Calculated properties

r²SCAN-D4/SMD//B3LYP-D4 predicts that aqueous HF attack on the Si-H bond of Si(SiH3)2(OH)-H, a cluster model of silicon, in the presence of H3O⁺ (3 further explicit waters, etchant at 1 mol/L, its parts already together, an alternative to the lowest path found, associative path) (remark: this method missed its lab check) has a Gibbs energy barrier at 25 °C (largest rise from the reactants or any minimum reached first) of 71.8 kJ/mol.
ωB97M-V/C-PCM//B3LYP-D4 gives the SiH(OH)2-SiH3 + ClO⁻ reaction in water (Si–Si bond oxidation, silicon cluster model) (3 further explicit waters, etchant at 1 mol/L, multistep oxidation) (remark: this method missed its lab check; only the oxidant's O transfer was searched, and its Cl transfer may be much faster) a Gibbs energy barrier at 25 °C (largest rise from the reactants or any minimum reached first) of 34.5 kJ/mol and a log10 of the Eyring rate per bond in s⁻¹ (25 °C, 1 mol/L of etchant) of 6.8.
ωB97M-V/C-PCM//B3LYP-D4 gives the aqueous reaction Y(OH)2(H2O)-OSi(OH)3 + H3PO4 (Y–O cleavage, Y silicate cluster model) (3 further explicit waters, etchant at 1 mol/L, a path on which the metal first binds the new group) (remark: this method missed its lab check; the metal has fewer neighbors than in many solids, so may react far more easily than its film; the metal may hold too few waters; ωB97M-V's barriers on metals are below measured ones; forms with a further bridge, which can be much lower, were left out) a Gibbs energy barrier at 25 °C (largest rise from the reactants or any minimum reached first) of 41.1 kJ/mol and a log10 of the Eyring rate per bond in s⁻¹ (25 °C, 1 mol/L of etchant) of 5.6.
PBE0-D3(BJ)/SMD//B3LYP-D4 predicts that the Si–F cleavage reaction of Si(OH)3-F with OH⁻ in water (no further explicit waters, etchant at 1 mol/L, associative path) (remark: this method missed its lab check; with so few waters the barrier may be far off) has a Gibbs energy barrier at 25 °C (largest rise from the reactants or any minimum reached first) of 59.1 kJ/mol and a log10 of the Eyring rate per bond in s⁻¹ (25 °C, 1 mol/L of etchant) of 2.4.
ωB97M-V/C-PCM//B3LYP-D4 gives aqueous-phase silicon–nitrogen bond scission by H3PO4 with H3O⁺ participation in silicon oxynitride modeled as the Si(OSiH3)2(NH2)-NHSiH3 cluster (3 further explicit waters, etchant at 1 mol/L, its parts already together, associative path) (remark: this method missed its lab check; probably overstates the barrier, as another protonated group would leave first; ωB97M-V's Si-N barriers are far below those from measured etch rates) a Gibbs energy barrier at 25 °C (largest rise from the reactants or any minimum reached first) of 21.1 kJ/mol and a log10 of the Eyring rate per bond in s⁻¹ (25 °C, 1 mol/L of preassociated etchant) of 9.1.
ωB97M-V/SMD//B3LYP-D4 predicts that the Si(OSiH3)3-NHSiH3 + H2PO4⁻ reaction in water (Si–N cleavage, silicon oxynitride cluster model) (3 further explicit waters, etchant at 1 mol/L, associative path) (remark: this method missed its lab check; ωB97M-V's Si-N barriers are far below those from measured etch rates) has a Gibbs energy barrier at 25 °C (largest rise from the reactants or any minimum reached first) of 65.3 kJ/mol, a log10 of the Eyring rate per bond in s⁻¹ (25 °C, 1 mol/L of etchant) of 1.4 and a log10 of the second-order Eyring rate constant per bond in L mol⁻¹ s⁻¹ (25 °C, dilute limit) of 1.4.
PBE0-D3(BJ)/SMD//B3LYP-D4 gives the aqueous cleavage of the B-O bond of B(OH)2-OSi(OH)3 (a cluster model of borosilicate glass) by F⁻ (no further explicit waters, etchant at 1 mol/L, associative path) (remark: this method missed its lab check; with so few waters the barrier may be far off) a Gibbs energy barrier at 25 °C (largest rise from the reactants or any minimum reached first) of 85.1 kJ/mol and a log10 of the Eyring rate per bond in s⁻¹ (25 °C, 1 mol/L of etchant) of -2.1.
PBE0-D3(BJ)/SMD//B3LYP-D4 gives the cleavage of the Ti–O bond by aqueous F⁻ in the Ti(OH)2F-OTi(OH)3 cluster model of TiO2 (3 further explicit waters, etchant at 1 mol/L, an alternative to the lowest path found, a path on which the metal first binds the new group) (remark: this method missed its lab check; the metal has fewer neighbors than in many solids, so may react far more easily than its film; the metal may hold too few waters; ωB97M-V's barriers on metals are below measured ones; forms with a further bridge, which can be much lower, were left out) a Gibbs energy barrier at 25 °C (largest rise from the reactants or any minimum reached first) of 67.4 kJ/mol.
ωB97M-V/SMD//B3LYP-D4 predicts that the wet H3PO4 etch of the Si-O bond in Si(OH)3-OSi(CH3)3, a cluster representing a silylated oxide or low-k film (3 further explicit waters, etchant at 1 mol/L, associative path) (remark: this method missed its lab check) has a Gibbs energy barrier at 25 °C (largest rise from the reactants or any minimum reached first) of 78.4 kJ/mol, a log10 of the Eyring rate per bond in s⁻¹ (25 °C, 1 mol/L of etchant) of -0.9 and a log10 of the second-order Eyring rate constant per bond in L mol⁻¹ s⁻¹ (25 °C, dilute limit) of -0.9.
LC-ωPBE-D3(BJ)/SMD//B3LYP-D4 gives H3PO4-assisted hydrolysis of the Si–N bond in the silicon nitride cluster model SiF3-NHSi(OH)3 in aqueous solution (3 further explicit waters, etchant at 1 mol/L, a second alternative to the lowest path found, associative path) (remark: this method missed its lab check; ωB97M-V's Si-N barriers are far below those from measured etch rates) a Gibbs energy barrier at 25 °C (largest rise from the reactants or any minimum reached first) of 67.2 kJ/mol.
r²SCAN-D4/SMD//B3LYP-D4 predicts that the aqueous cleavage of the Al-N bond of Al(OH)2(H2O)-NH2 (a cluster model of AlN) by HCl (3 further explicit waters, etchant at 1 mol/L, its parts already together, a path on which the metal first binds the new group) (remark: this method missed its lab check; the metal has fewer neighbors than in many solids, so may react far more easily than its film; the metal may hold too few waters; ωB97M-V's barriers on metals are below measured ones) has a Gibbs energy barrier at 25 °C (largest rise from the reactants or any minimum reached first) of 44.7 kJ/mol and a log10 of the Eyring rate per bond in s⁻¹ (25 °C, 1 mol/L of preassociated etchant) of 5.0.
ωB97M-V/SMD//B3LYP-D4 predicts that the aqueous oxidation of the Si-Si bond of SiF-Si at a corner of a ten-atom cage cut from silicon and capped with H, as on a (111) face (a cluster model of silicon) by H2O2 with NH3 (3 further explicit waters, etchant at 1 mol/L, its parts already together, multistep oxidation) (remark: this method missed its lab check) has a Gibbs energy barrier at 25 °C (largest rise from the reactants or any minimum reached first) of 40.9 kJ/mol and a log10 of the Eyring rate per bond in s⁻¹ (25 °C, 1 mol/L of preassociated etchant) of 5.6.
r²SCAN-D4/SMD//B3LYP-D4 predicts that the aqueous cleavage of the Al-O bond of Al(OH)2(H2O)-OSi(OH)3 (a cluster model of a silicate of Al) by water (helped by NH3) (3 further explicit waters, etchant at 1 mol/L, hydrolysis) (remark: this method missed its lab check; the metal has fewer neighbors than in many solids, so may react far more easily than its film; the metal may hold too few waters; ωB97M-V's barriers on metals are below measured ones; forms with a further bridge, which can be much lower, were left out) has a Gibbs energy barrier at 25 °C (largest rise from the reactants or any minimum reached first) of 68.4 kJ/mol and a log10 of the Eyring rate per bond in s⁻¹ (25 °C, 1 mol/L of etchant) of 0.8.
ωB97M-V/SMD//B3LYP-D4 gives the rupture of the Si–N linkage of Si(NH2)F2–N(SiH3)2 (a molecular model of silicon nitride) on reaction with the F⁻ ion in water (3 further explicit waters, etchant at 1 mol/L, a second alternative to the lowest path found, associative path) (remark: this method missed its lab check; ωB97M-V's Si-N barriers are far below those from measured etch rates) a Gibbs energy barrier at 25 °C (largest rise from the reactants or any minimum reached first) of 71.2 kJ/mol.
DLPNO-CCSD(T)/CBS//B3LYP-D4 plus ωB97M-V/SMD solvation gives the aqueous cleavage of the Si-O bond of Si(OSiH3)(OH)2-OSiH3 (a cluster model of SiO2) by HF2⁻ (1 further explicit water, etchant at 1 mol/L, associative path) (remark: this method missed its lab check; with so few waters the barrier may be far off) a Gibbs energy barrier at 25 °C (largest rise from the reactants or any minimum reached first) of 41.8 kJ/mol and a log10 of the Eyring rate per bond in s⁻¹ (25 °C, 1 mol/L of etchant) of 5.5.
DLPNO-CCSD(T)/CBS//B3LYP-D4 plus ωB97M-V/SMD solvation gives the aqueous oxidation of the Si-Si bond of SiH2(SiH3)-SiH3 (a cluster model of silicon) by HO2⁻ (1 further explicit water, etchant at 1 mol/L, an alternative to the lowest path found, multistep oxidation) (remark: this method missed its lab check; with so few waters the barrier may be far off) a Gibbs energy barrier at 25 °C (largest rise from the reactants or any minimum reached first) of 35.2 kJ/mol.